First-principles data

| compound | space group | case | theory | result |
|---|---|---|---|---|
| Nb3Ni5Sb5 | No. 5 | Mn substituting for Nb (site 1 of 2), 1 out of 6 | r2SCAN meta-GGA | substitution energy E_sub 1.29 eV |
| TaV2W2Si10 | I4/mmm | Ge substituting for Si (next to 5 Si, 4 V and 1 W), 10% Ge | r2SCAN+SOC | mean density of states in a window of roughly ±0.4 eV centred on EF 0.264 states/eV per atom |
| Cu8In | No. 139 | (100) slab, 11.6 Å slab | HSE06 hybrid DFT | workfunction 4.24 eV |
| Ti3PtSe6 | No. 148 | neutral Pt-on-Ti antisite (site 2 of 2), 30-atom supercell, elemental reference states | MACE-MPA-0 (machine-learned potential) | formation enthalpy 2.92 eV |